We ran HSE06 on TaWNb2Si4As4 (space group I4mm) (on the lattice of TaWNb2Si4P4) and found that its average DOS within approximately ±0.4 eV of the Fermi level is 0.195 states/eV per atom.
When TaMo2S5Te (space group P3m1) is calculated with r2SCAN+D3(BJ), the min. optical phonon freq. at Γ (imag. as negative) is 21.88 1/cm.
We ran rVV10 on FePd3Ni4 (space group I4/mmm) and found that its average DOS within approximately ±0.2 eV of the Fermi level is 1.019 states/eV per atom, its spin polarisation of the electronic states near the Fermi level is -63.17 %, its maximum atom-resolved spin moment is 3.045 Bohr magnetons, its magnetocrystalline anisotropy energy (positive for an easy axis) is -0.038 meV atom⁻¹, its magnetocrystalline anisotropy energy density (positive for an easy axis) is -0.464 MJ/m³ and its atomic orbital magnetic moment (most magnetic element) is 0.067 Bohr magnetons.
When stannite-type Cu2HgSiTe4 (under an applied pressure of 1 GPa) is calculated with TASK, the computed energy gap is 0.60 eV.
When Ga2SeTe2 (space group Imm2) (ε_[100] = +1.5%, uniaxial) is calculated with HSE06 (remark: doubtful), the harmonic average of the effective mass of holes over crystal directions is 0.437 m0.
When InSiO3 (space group P-31m) (-3% [1-100] uniaxial strain, lateral dimensions fixed) is calculated with TPSSh, the computed energy gap is 3.22 eV.
When W2SSe3 (space group C2/m) is calculated with GFN1-xTB (tight binding), the V/N is 18.4 A^3/atom.
We ran SOGGA11 on NiCo4Ga3 (space group P4/mmm) and found that its average DOS within approximately ±0.2 eV of the Fermi level is 0.964 states/eV per atom, its spin polarisation of the electronic states near the Fermi level is -47.57 % and its maximum atom-resolved spin moment is 0.977 Bohr magnetons.